cubic Cs<sub>2</sub>KYCl<sub>6</sub> (Fm-3m); PBEsol; ΔE<sub>f</sub>: -2.22 eV atom⁻¹
Ta3Ga (Pm-3n); rSCAN; volume: 17.2 A^3/atom
FeCo2Sb (I4/mmm), -1% biaxial strain in the (001) plane; PBEsol; net magnetic moment μ: 1.11 μB per atom
Ni7Al (I4/mmm), -0.75% biaxial strain in the (100) plane; r2SCAN; lattice constant c: 13.93 Å; density ρ: 8.506 g/cm3; average nearest-neighbor distance ⟨d<sub>NN</sub>⟩: 2.442 Å; minimum first-shell coordination distance d<sub>min</sub> of Ni: 2.424 Å; longest Ni bond length in the first coordination shell: 2.503 Å; perpendicular strain ε<sub>⊥</sub> along the (100) normal: 0.873 %
PdAu3 (I4/mmm); HSE06; lowest ω<sub>opt</sub>(Γ) (< 0 if imaginary): 87.07 cm^-1
monoclinic Ba<sub>2</sub>GeTe<sub>4</sub> (P2<sub>1</sub>/m); SCAN+rVV10; ΔE<sub>f</sub>: -1.17 eV atom⁻¹
trigonal In<sub>5</sub>GaAs<sub>3</sub>Sb<sub>3</sub> (P3m1); HSE06 (remark: doubtful: it includes the strain energy of another functional's geometry); ΔE<sub>f</sub>: -0.26 eV atom⁻¹
tetragonal Ca<sub>4</sub>AsPO (I4mm); PBEsol; ΔE<sub>f</sub>: -1.75 eV atom⁻¹
monoclinic VHf<sub>2</sub>S<sub>2</sub>Se<sub>4</sub> (C2); BEEF-vdW; ΔE<sub>f</sub>: -1.15 eV atom⁻¹
CsNa2LaCl6 (R3); PBEsol; lowest ω<sub>opt</sub>(Γ) (< 0 if imaginary): 41.01 cm^-1; orientationally averaged electronic relative permittivity ε<sub>r</sub>,∞: 2.725; long-wavelength index of refraction (isotropic average): 1.651; n<sub>e</sub> − n<sub>o</sub>: -0.013
monoclinic In<sub>4</sub>BAs<sub>2</sub>PSb<sub>2</sub> (Cm), -2.4% biaxial strain in the (001) plane, other dimensions held; MACE-MPA-0 (machine-learned potential) (remark: without LO-TO splitting); top zone-centre optical mode: 478 cm^-1
hexagonal Fe<sub>3</sub>GaSi<sub>2</sub> (P6/mmm), +0.8% biaxial strain in the (0001) plane; r2SCAN; lattice parameter a: 4.955 Å; lattice constant c: 3.856 Å; density ρ: 5.942 g/cm3; average nearest-neighbor distance ⟨d<sub>NN</sub>⟩: 2.414 Å; minimum first-shell coordination distance d<sub>min</sub> of Si: 2.401 Å; longest Si bond length in the first coordination shell: 2.401 Å
orthorhombic TiNbMo<sub>3</sub>Al (Amm2); r2SCAN; density of states within about 0.2 eV of the Fermi energy: 0.920 states/eV per atom; direction-averaged ω<sub>p</sub>: 3.903 eV; orientationally averaged ρλ figure of merit: 11.05 10⁻¹⁶ Ω m²
rhombohedral BaZrP<sub>2</sub> (R-3m); PBEsol; Debye temperature from elastic wave velocities: 341.5 K
Au3VS2Te2 (Cmm2); PBEsol (remark: doubtful); orientationally averaged electronic relative permittivity ε<sub>r</sub>,∞: 11.64; directionally averaged lattice thermal conductivity κ<sub>L</sub> at 300 K: 1.801 W/m·K; orientation-averaged phonon thermal conductivity at 300 K for isotopically pure material: 1.804 W/m·K; long-wavelength index of refraction (isotropic average): 3.412
IrNi (P4/mmm), on the lattice of IrRh; r2SCAN+SOC; density of states within about 0.2 eV of the Fermi energy: 1.365 states/eV per atom; largest local spin magnetic moment μ<sub>spin</sub>: 0.877 μ_B; largest absolute orbital contribution to an atom's magnetic moment: 0.117 μ_B
rhombohedral In<sub>3</sub>GaSe<sub>2</sub>S<sub>2</sub> (R3m), at 6 GPa; HSE06+D3(BJ); computed minimum direct band gap: 1.782 eV
monoclinic BaHBrCl (Pm); HSE06; volume: 27.3 A^3/atom
orthorhombic B<sub>4</sub>P<sub>3</sub>N (Imm2), +1% biaxial strain in the (010) plane; r2SCAN+rVV10 (remark: without LO-TO splitting); top zone-centre optical mode: 1125 cm^-1
hexagonal NaGeP (P6<sub>3</sub>mc); PBEsol; low-frequency dielectric constant: 15.2
monoclinic YZrSb<sub>2</sub> (C2/m); r2SCAN+SOC; density of states within about 0.4 eV of the Fermi energy: 0.475 states/eV per atom
LuOH (R-3m); RS-DDH; computed minimum direct band gap: 5.457 eV
CsRbAuI (F-43m); PET-MAD-S 1.6+D3(BJ) (machine-learned potential); ΔE<sub>f</sub>: -1.10 eV atom⁻¹
Zr2Mo3Ir (R-3m); PBEsol; lowest ω<sub>opt</sub>(Γ) (< 0 if imaginary): 107.7 cm^-1